Simulation summary

rev-vdW-DF2 gives adsorbed atomic F on Al-terminated Al₃Ti(110) precovered with 10.7 × 10¹⁴ C atoms/cm² (A = 1.4 nm²) (remark: the surface itself rearranges; the layer rearranges into a lower form than its reference; the layer has a lower arrangement that the search missed; may include a further rebuilding of the surface) a work function shift upon adsorption of -0.03 eV and a largest harmonic frequency of the adsorbed species of 402 cm-1.
r2SCAN molecular dynamics gives one impact of a neutral 25 eV Kr atom on single-layer WSe₂ (perpendicular impact, aimed 0.51 Å laterally from a surface Se at the very top and 1.48 Å from a W atom 1.7 Å beneath the top, 0 K slab) (remark: one trajectory, not a mean) a final Ek(remaining atoms) at t = 509 fs of 5.68 eV, a rise in the system's potential energy when the run ends at 509 fs of 13.68 eV and an energy dissipated by the damping representing the surrounding solid by the end of the 509 fs run of 2.92 eV.
rev-vdW-DF2 gives PF₃ adsorbed on Ru/Si-terminated CsCl-type RuSi(110) precovered with 6.2 P per nm² (A = 0.97 nm²) (remark: this method missed its lab check on clean surfaces) an adsorption energy, with more negative values meaning stronger binding of -0.78 eV and an adsorption energy penalty vs. the clean surface (positive = weaker binding) of 0.77 eV.
r²SCAN predicts that an ordered alloy with Bi substituting for 1 of 8 N atoms in AlN [P6₃mc] (wurtzite phase, neutral Al₈N₇Bi cell with P3m1 symmetry, sheared on the (101̄0) plane in the [1̄21̄0] direction, all other stresses relaxed to zero) has a true (Cauchy) shear stress when sheared by 15.5% of 8.86 GPa and a true (Cauchy) shear stress when sheared by 17.5% of 8.81 GPa.
r²SCAN gives PtAl2 [Fm-3m] (fluorite-type structure, in shear on (110) along [1-10], other stresses relaxed) (remark: this method missed its lab check; in r2SCAN an instability sets in before the peak) an ideal-strength-to-shear-modulus ratio of 0.549.
transition-state theory on HSE06-D3(BJ)//r2SCAN+rVV10 gives the reaction O-H* + O-Ni(acac)* → (O)2Ni* + Hacac (later ligand exchange; following O-H* + Ni(acac)2 → O-Ni(acac)* + Hacac; the grafted Ni is bonded to one O, one OH and one Si of the surface) on amorphous SiO₂ surface with an OH density of 4.1 nm⁻² (surface supercell of 1.45 nm²) (remark: r2SCAN+rVV10 missed its lab check on barriers; a second program differs on some of this step's energies; a spin crossing wasn't calculated; a structure isn't fully relaxed; one patch of a glass that a learned potential made; the products lie above the transition state) a log k (base 10, s⁻¹), 100 °C of 2.2, a log k (base 10, s⁻¹), 200 °C of 4.4, a log k (base 10, s⁻¹), 300 °C of 5.8 and a log k (base 10, s⁻¹), 400 °C of 6.7.
HSE gives the Ge vacancy adjacent to the Ge vacancy in zinc-blende SiGe [F4̄3m] (ordered compound, not a random alloy, M_tot(q = -1) = 1 μB, M_tot(q = -2) = 0 μB) (remark: the same atoms are lower as another defect) a (1−/2−) charge transition level above the VBM of 0.62 eV and a (1−/2−) charge transition level below the CBM of 0.47 eV.
ωB97M-V//ωB97X-D3(BJ) gives the gas-phase dissociation As(NEt2)2(OH)⁻ → As(NEt2)(OH) + NEt2⁻ (remark: not checked against measurements; the ion is at best metastable) an energy change on dissociation at 0 K of 1.26 eV.
r2SCAN+rVV10 gives the band of the umbrella of CH3 bonded to N (mixed with the antisymmetric deformation of CH3 bonded to N; antisymmetric deformation of CH3 bonded to Si; the higher in wavenumber of 2 such; one mode per cell) at the reacting site after the step SiMe3(NMe2) → SiMe3* + NMe2* on clean GaN(101̄0) slab (simulation cell of 1.0 nm²) (remark: the product may have lower forms) an ω_harm of 1445 cm-1.
HSE predicts that Gd-doped polar orthorhombic Hf₀.₇₅Zr₀.₂₅O₂ (Pca2₁) with Gd on 12.5% of cation sites and charge-compensating vacancies on 3.12% of O sites (fully relaxed, one Hf₂₁Zr₇Gd₄O₆₂ special quasirandom structure (SQS), single-domain, x_1 along the long axis and x_3 along P, with P referenced to fluorite) (remark: not checked against measurements) has a piezoelectric coefficient e33 of -0.67 C/m2, a piezoelectric coefficient e31 of -0.59 C/m2, a piezoelectric coefficient e32 of -1.02 C/m2, a piezoelectric coefficient e15 of 0.08 C/m2 and a piezoelectric coefficient e24 of 0.60 C/m2.
r2SCAN on HSE06 geometries gives a substitutional Br impurity at the O site in bixbyite In₂O₃ (charge +2, spin 1/2, about C1 symmetry, nucleus: Br with 1 O at 2.36 Å and 4 In at 2.48 to 2.97 Å, part of the defect, 2.36 Å from the atom with the most spin) an eQV_zz/h for the bromine-79 nucleus of 175 MHz and a spin density integrated over the atom's Voronoi cell of 0.215 electrons.
LAK with a full core hole on r2SCAN geometries gives an O atom (neighbours Ga at 1.98 Å (which has 5 O), Zn at 2.04 Å (4 O), In at 2.11 Å (5 O), Ga at 2.21 Å (5 O)) in In-Ga-Zn oxide (amorphous, 2:3:1 metal atomic ratio) (defect-free cell from quench 7, reconstructed into a lower-energy geometry, 1 eV spectral smearing, energy scale anchored to the experimental peak of ZnO) (remark: not checked against measurements; a learned potential made the glass) an oxygen K-edge photoabsorption cross section at peak 1 of 3 of 1.03 Mb, a maximum cross-section σ_max of O K-edge absorption peak 2 of 3 of 0.86 Mb and a σ_peak (O K-edge XAS, peak 3 of 3) of 0.89 Mb.